Computed values

crystal; space group; system; theory; remark; result
Ti3GeO8; P-4m2; neutral O vacancy (site 2 of 4), 48-atom cell, from the pure elements; MACE-MPA-0 (machine-learned potential); -; defect formation enthalpy ΔH_f 4.44 eV
Al5S8; F-43m; (001) surface, 9.8 Å film; DFT-PBEsol; -; specific surface energy 0.21 J/m^2
tetragonal ordered In₀.₅Ga₀.₅Se; P4/mmm; -; HISS; -; computed energy band gap 0.00 eV
tetragonal Y₂IrIn; P4/mmm; neutral In-site vacancy, 32 atoms/cell; DFT-PBEsol; -; electronic DOS in a window of about ±0.4 eV centered on the Fermi energy 0.589 states/eV per atom
orthorhombic ordered GeS₀.₅Te₀.₅; Pmc2₁; two-dimensional crystal, 1 layer thick; rVV10; -; m_h* (harmonic average over directions) 0.359 m0
monoclinic Cu₂HgSnSSe₃; Cm; Ge on the Sn site, 1 of 4 replaced; DFT-HSE06; -; substitution energy 0.24 eV
triclinic IrBiO₄; P1̄; neutral Ir-on-Bi antisite, 36-atom host supercell, chemical potentials taken from the elemental phases; DFT (LDA); doubtful: it includes the strain energy of another functional's geometry; defect formation enthalpy ΔH_f 2.99 eV
orthorhombic ScAsSe; Pnma; -; DFT-r2SCAN; -; volume 19.8 Å^3/atom
rhombohedral Mg₂Cu₃Ge; R3̄m; neutral Ge-site vacancy, 24-atom host supercell, chemical potentials taken from the elemental phases; DFT-r2SCAN; -; defect formation enthalpy ΔH_f 1.55 eV
Al2SiTe; I-42d; -; DFT (LDA); -; m_h* (harmonic average over directions) 0.236 m0
HfPdSi; P-62m; (10-10) surface, 7.6 Å film; DFT-PBEsol; -; vacuum work function 4.20 eV
monoclinic ReOF₂; C2/m; two-dimensional crystal, 2-layer; r2SCAN+rVV10; -; computed energy band gap 0.00 eV
triclinic Ge₁₀Si₅C; P1; neutral Ge-site vacancy (site 10 of 10), 32-atom host supercell, chemical potentials taken from the elemental phases; DFT-PBEsol; doubtful: it relaxed to a cell whose proportions differ from the given one's by over 8%; defect formation enthalpy ΔH_f 2.23 eV
hexagonal Co₅Ni; P6̄2m; -; DFT-PBEsol; -; "elastic stiffness constant C13 134.8 GPa; elastic stiffness constant C33 466.3 GPa; elastic stiffness constant C44 109.4 GPa; max. atomic spin moment m_s 1.629 μ_B; isotropic Poisson ratio (VRH) 0.288; longitudinal sound velocity v_l (polycrystalline) 6.541 km s⁻¹"
monoclinic AgNb₃O₈; Cm; -; r2SCAN+rVV10; -; ΔH_f -2.50 eV atom⁻¹
Sc2C; P-3m1; (10-10) surface, 5.7 Å film; DFT-HSE06; -; computed energy band gap 0.00 eV
monoclinic Ta₅Pt (100); C2/m; 4.8 Å thin film; DFT-HSE06; -; vacuum work function 3.59 eV
cubic TiRhCoZn (110); F4̄3m; 6.2 Å thin film; HISS; -; computed energy band gap 0.00 eV
triclinic ordered In₀.₂₅Al₀.₅Ga₀.₂₅P₀.₅Sb₀.₅; P1; -; DFT-PBEsol; -; bulk elastic modulus 64 GPa
trigonal Sr₉In₃O₂; P3̄m1; Ca on the Sr site (12-fold site), 1 of 18 replaced; r2SCAN+SOC; doubtful: it includes the strain energy of another functional's geometry; substitution energy -0.08 eV
tetragonal Co₉B₂Ge₄; I4̄2m; -; PBEsol+DMFT; -; "largest local d moment surviving at long times in the paramagnet 0.269 μ_B; maximum instantaneous local moment of a d shell 1.423 μ_B"
Hf5Ti2C3N4; R3m; -; DFT-r2SCAN; -; "a 3.185 Å; lattice parameter c 54.40 Å"
Ga7AlN6P2; Cm; -; DFT-HSE06; -; "computed largest energy gap near the Fermi level 0.748 eV; computed HOMO-LUMO gap 0.748 eV"
tetragonal Zr₂Sn; P4/nmm; -; r2SCAN+rVV10; -; volume 22.8 Å^3/atom
Ta4W2Mo3; P-3m1; -; DFT-PBEsol; -; "elastic stiffness constant C33 386.9 GPa; elastic stiffness constant C44 114.4 GPa; isotropic Poisson ratio (VRH) 0.323"
trigonal MgBeZnTe₃; P3m1; -; MACE-MPA-0 (machine-learned potential); -; volume 28.8 Å^3/atom
orthorhombic Ir₂Rh (001); Immm; 8.1 Å thin film; DFT (LDA); -; vacuum work function 4.85 eV
rhombohedral CaTi₄O₈; R3̄m; neutral O-site vacancy (site 1 of 2), 26 atoms/cell; DFT-HSE06; -; electronic DOS in a window of about ±0.4 eV centered on the Fermi energy 0.354 states/eV per atom
cubic PdAsN; P2₁3; -; PBEsol+DMFT; -; "largest local d moment surviving at long times in the paramagnet 0.000 μ_B; maximum instantaneous local moment of a d shell 0.928 μ_B"
rhombohedral Ti₄MoC₄N; R3̄m; -; r2SCAN+D3(BJ)-ATM; -; electronic DOS in a window of about ±0.4 eV centered on the Fermi energy 0.319 states/eV per atom
tetragonal KCuFCl₂ (100); I4/mcm; 13.9 Å thin film; DFT (LDA); -; vacuum work function 6.81 eV
SrCaNiZn; R3m; -; DFT-r2SCAN; -; volume 28.9 Å^3/atom